Y5Ni2As in No. 69, neutral As vacancy, 32-atom simulation cell; PBEsol; density of states within about 0.4 eV of the Fermi level: 0.956 states/eV per atom
Sn5Se5S(100) in No. 12, 6.1 Å thin film; HSE12s; density of states within about 0.2 eV of the Fermi level: 0.276 states/eV per atom
ordered Ta0.5Nb0.5Mo(010) in No. 35, 9.2 Å thin film; rev-vdW-DF2; density of states within about 0.2 eV of the Fermi level: 0.869 states/eV per atom
Hf2ZrVN4(11-20) in No. 160, 6.3 Å thin film; vdW-DF-cx; work function: 2.96 eV
Nb5Mo3 in No. 123, neutral Nb vacancy (site 2 of 3), 32-site supercell, μ_Nb at the Nb-rich limit; SevenNet-0 (machine-learned potential); defect formation energy: 2.83 eV
Li2ZnSi(110) in No. 216, 6.3 Å thin film; PBEsol; mean distance to the nearest neighbour: 2.514 Å; distance between the film's outermost nuclei: 6.507 Å; shortest distance between two atoms: 2.399 Å
Mn2Ga2Ge in No. 164, neutral Ge self-interstitial, 30-atom simulation cell; r2SCAN; largest shift of a host atom: 2.377 Å
Ta2Nb2Ru in No. 139, Ta-site Sc, substitution level 1/10; r2SCAN; lattice constant a: 3.216 Å; lattice constant c: 16.48 Å; mean distance from the doped site to its 14 nearest neighbours: 3.012 Å; change in volume per atom: 0.419 %
Mg2Co3Ga in No. 194; PBEsol; bulk modulus: 127 GPa
Au5Ag4In6 in No. 8, Ag-site Pb (site 3 of 4), substitution level 1/12; HSE06; substitution energy: -0.41 eV
GdBi2O4Cl in P4/mmm, Sn substituting for Bi, under -3% of biaxial strain in the (001) plane, 25% Sn; TM (remark: doubtful: the cell isn't fully relaxed); net spin moment of the cell: 13.32 μB; largest spin moment on one atom: 6.736 μB
UTi2O6 in C2/m, (110) surface, 13.7 Å film; PBEsol; net moment: 0.22 μB/atom